With harmonic transition-state theory on optB88-vdW//rev-vdW-DF2, we obtain for the reaction Al(N(CH3)2)3* → Al(N(CH3)2)2* + N(CH3)2* on Al-terminated NiAl(100) (remark: the same calculation in rev-vdW-DF2 missed its lab check on barriers) a log10 of the forward rate constant in s⁻¹ at 200 °C of 6.6, a log10 of the forward rate constant in s⁻¹ at 300 °C of 7.8, a log10 of the forward rate constant in s⁻¹ at 400 °C of 8.7, a log₁₀(k_−1/s⁻¹), reverse step, per site with θ = 1 for each reacting adsorbate, T = 300 °C of 6.5 and a log10 of the reactive sticking coefficient at 300 °C of 0.0.
With harmonic transition-state theory on rev-vdW-DF2, we obtain for the reaction AlH3I* + ZrI3* → ZrHI3* + AlH2I* on Al-terminated D023-ZrAl3(110) (remark: this method missed its lab check on barriers) a log10 of the forward rate coefficient in s⁻¹ per surface site at 200 °C, for unit coverages of the reactants of 10.9, a log10 of the forward rate coefficient in s⁻¹ per surface site at 300 °C, for unit coverages of the reactants of 11.3, a log10 of the forward rate coefficient in s⁻¹ per surface site at 400 °C, for unit coverages of the reactants of 11.6 and a log₁₀(k_−1/s⁻¹), reverse step, per site with θ = 1 for each reacting adsorbate, T = 300 °C of 6.1.
Calculations on the reaction Ni(CH2CHCH2)(Cp)* → Ni(cyclo[CCHCHCHCH])(CH2CHCH2)* + H* on Si-terminated NiSi2(111) precovered with 5.2 CH3 per nm² (1.15 nm² of surface per periodic cell) with harmonic transition-state theory on r²SCAN+rVV10//rev-vdW-DF2 (remark: the same calculation in rev-vdW-DF2 missed its lab check on clean surfaces' barriers; only an estimate, as no saddle converged; may be too fast, as any rise to the separated fragments isn't counted) yield a log10 of the forward rate constant in s⁻¹ at 200 °C of 5.7, a log10 of the forward rate constant in s⁻¹ at 300 °C of 7.1, a log10 of the forward rate constant in s⁻¹ at 400 °C of 8.1 and a log10 γ (reaction probability per gas-phase collision with the surface, no blocking by the layer, 300 °C) of -4.6.
With harmonic transition-state theory on r²SCAN+rVV10//rev-vdW-DF2, we obtain for the reaction Hf(HN(CH3)2)Cp(NH)* → HfCp(NH)* + HN(CH3)2* on Hf/N-terminated HfN(100) (remark: the same calculation in rev-vdW-DF2 missed its lab check on barriers) a log10 of the forward rate constant in s⁻¹ at 200 °C of 11.8, a log10 of the forward rate constant in s⁻¹ at 300 °C of 12.0, a log10 of the forward rate constant in s⁻¹ at 400 °C of 12.1 and a log₁₀(k_−1/s⁻¹), reverse step, per site with θ = 1 for each reacting adsorbate, T = 300 °C of 4.3.
Calculations on the reaction SiH3CH3* → SiH2CH3* + H* on Ni-terminated δ-Ni2Si(100) (axes b < a < c) precovered with 7.6 CH3 per nm² (1.05 nm² cell) with harmonic transition-state theory on RPBE//rev-vdW-DF2 (remark: the layer rearranges into a higher form than its reference, and a lower one may exist; the search may have missed a lower arrangement of the layer; getting through the layer probably has a higher barrier; the reactant is unbound in this method, so this means little) yield a log10 of the forward rate constant in s⁻¹ at 200 °C of -6.3, a log10 of the forward rate constant in s⁻¹ at 300 °C of -3.5 and a log10 of the forward rate constant in s⁻¹ at 400 °C of -1.5.
With harmonic transition-state theory on rev-vdW-DF2, we obtain for the reaction Mo((CH3)3CN)2(N(CH3)2)2* → Mo((CH3)3CN)(N(CH3)2)2* + (CH3)3CN* on Si-terminated tetragonal MoSi2(112) precovered with 2.4 N(CH3)2 per nm² (1.65 nm² cell) (remark: this method missed its lab check on clean surfaces' barriers; the surface itself rearranges; the layer rearranges into a higher form than its reference, and a lower one may exist; may be too fast, as any rise to the separated fragments isn't counted) a log10 of the forward rate constant in s⁻¹ at 200 °C of -10.1, a log10 of the forward rate constant in s⁻¹ at 300 °C of -6.2, a log10 of the forward rate constant in s⁻¹ at 400 °C of -3.5 and a log10 γ (reaction probability per gas-phase collision with the surface, no blocking by the layer, 300 °C) of -11.9.
Calculations on chd(ads) → cyclo[CH2CHCHCHCHCH](ads) + H(ads) on CH3-precovered Ru(0001) (5.9 CH3 per nm²) (1.02 nm² cell, chd: 1,3-cyclohexadiene) with harmonic transition-state theory on r²SCAN+rVV10//rev-vdW-DF2 (remark: the same calculation in rev-vdW-DF2 missed its lab check on clean surfaces' barriers; may be too fast, as any rise to the separated fragments isn't counted) yield a log10 of the forward rate constant in s⁻¹ at 200 °C of 11.1, a log10 of the forward rate constant in s⁻¹ at 300 °C of 11.5 and a log10 of the forward rate constant in s⁻¹ at 400 °C of 11.8.
With harmonic transition-state theory on optB88-vdW//rev-vdW-DF2, we obtain for the reaction SiH3Cl* → SiH3* + Cl* on Si-terminated tetragonal WSi2(112) precovered with 4.8 CH3 per nm² (1.24 nm² cell) (remark: the same calculation in rev-vdW-DF2 missed its lab check on clean surfaces' barriers; the barrier may be too high, as the path starts above the reactants' lowest state; the surface itself rearranges; the layer rearranges into a higher form than its reference, and a lower one may exist; DFT didn't follow the whole path) a log10 of the forward rate constant in s⁻¹ at 200 °C of -4.5, a log10 of the forward rate constant in s⁻¹ at 300 °C of -1.7, a log10 of the forward rate constant in s⁻¹ at 400 °C of 0.3, a log₁₀(k_−1/s⁻¹), reverse step, per site with θ = 1 for each reacting adsorbate, T = 300 °C of 3.1 and a log10 γ (reaction probability per gas-phase collision with the surface, no blocking by the layer, 300 °C) of -14.7.